Calculated properties

We ran BLYP on the (100) surface of Hf2Ga2Al (Fdd2) (4.7 Å film) and found that its work function Φ is 3.5 eV.